Computed values

| Formula | Symmetry | System | Functional | Substitution energy [eV] |
|---|---|---|---|---|
| Ge9Si5 | #44 | substitutional B on the Ge site (site 1 of 9), on 1 of 18 sublattice sites | PBEsol | 0.84 |